Simulation summary

r2SCAN meta-GGA run on Hf2TiZn6 (P6/mmm) finished: modulus of the Ti atomic spin moment with SO coupling = 0.59 μ_B
r2SCAN+rVV10 run on TlBaNpS₄ (I4mm) finished: modulus of the Np atomic spin moment with SO coupling = 2.09 μ_B